| Crystal | Space group | System | Method | Remark | C_Q(¹⁷O) [MHz] | Local spin population from Voronoi analysis [electrons] |
|---|---|---|---|---|---|---|
| monoclinic hafnium oxide | P21/c | H_i–N_O complex, charge +1, spin 1/2, on the O site with 3 Hf at a mean 2.08 Å, about C1 symmetry, nucleus: O with 4 Hf at 2.15 to 2.29 Å, 2.57 Å from the atom with the most spin | r2SCAN on HSE06 geometries | this charge is never the stable one | -0.56 | 0.039 |